{"formula": "CoPd₄Pt₅", "sg": "P4/mmm", "xc": "DFT (r2SCAN)", "NN Co–Pt separation [angstrom]": 2.62, "minimum Pd–Pd interatomic distance [angstrom]": 2.74, "minimum Pt–Pt interatomic distance [angstrom]": 2.74}
{"formula": "barium tritelluride", "sg": "Pmm2", "xc": "r²SCAN+rVV10", "minimum Te–Te interatomic distance [angstrom]": 2.97, "NN Ba–Te separation [angstrom]": 3.60}
{"formula": "Ba₂Zn₂GeSi", "sg": "P4mm", "xc": "DFT (r2SCAN)", "NN Zn–Si separation [angstrom]": 2.64, "NN Zn–Ge separation [angstrom]": 2.69, "NN Ba–Zn separation [angstrom]": 3.30}
{"formula": "K₄MnBr₆", "sg": "R-3c", "xc": "r²SCAN+U+rVV10", "NN Mn–Br separation [angstrom]": 2.72, "NN K–Br separation [angstrom]": 3.19}
{"formula": "Co8Ge", "sg": "I4/mmm", "xc": "DFT (r2SCAN)", "minimum Co–Co interatomic distance [angstrom]": 2.42, "NN Co–Ge separation [angstrom]": 2.55}
{"formula": "ZrTi2Ni3PdAs4", "sg": "Pm", "xc": "DFT (r2SCAN)", "NN Ni–As separation [angstrom]": 2.32, "NN Pd–As separation [angstrom]": 2.46, "NN Ti–As separation [angstrom]": 2.49, "NN Zr–As separation [angstrom]": 2.70}
{"formula": "K₂BiInBr₆", "sg": "R3", "xc": "r²SCAN+rVV10", "NN Bi–Br separation [angstrom]": 2.87, "NN In–Br separation [angstrom]": 3.12, "NN K–Br separation [angstrom]": 3.25}
{"formula": "BaV₂Cl₆", "sg": "P-31m", "xc": "r²SCAN+U+rVV10", "NN V–Cl separation [angstrom]": 2.50, "NN Ba–Cl separation [angstrom]": 3.05}
{"formula": "SrPd₆Cu₆", "sg": "Immm", "xc": "DFT (r2SCAN)", "minimum Cu–Cu interatomic distance [angstrom]": 2.48, "NN Pd–Cu separation [angstrom]": 2.56, "minimum Pd–Pd interatomic distance [angstrom]": 2.64, "NN Sr–Pd separation [angstrom]": 3.02}
{"formula": "Rb₂KMoF₆", "sg": "Fm-3m", "xc": "r²SCAN+U", "NN Mo–F separation [angstrom]": 2.06, "NN K–F separation [angstrom]": 2.48, "NN Rb–F separation [angstrom]": 3.22}
{"formula": "TlCuPdCl₅", "sg": "C2/c", "xc": "r²SCAN+U+rVV10", "NN Cu–Cl separation [angstrom]": 2.26, "NN Pd–Cl separation [angstrom]": 2.37, "NN Tl–Cl separation [angstrom]": 3.12}
{"formula": "La₂IrPdSi₄", "sg": "Amm2", "xc": "DFT (r2SCAN)", "NN Ir–Si separation [angstrom]": 2.38, "NN Pd–Si separation [angstrom]": 2.44, "NN La–Si separation [angstrom]": 3.21}